First-principles data

an unbroken Si-O bond near the SiO₂-on-Si(001) interface (0.7 Å into the amorphous SiO2 from interface 1, total charge 0, reaction: among the atoms of Si-O + HCl, a step that breaks Cl-H and forms Si-Cl and O-H) was studied in HISS + transition-state theory with a kT/h prefactor (remark: one path at one site in one model; a more direct path may be much lower; not checked against measurements), where its log10 of the zero-point-corrected forward rate per second (at 125 °C) equals -10.0, its log10 of the zero-point-corrected forward rate per second (at 400 °C) equals -0.4, its log10 of the zero-point-corrected reverse rate per second (at 125 °C) equals 10.8 and its log10 of the zero-point-corrected reverse rate per second (at 400 °C) equals 11.9.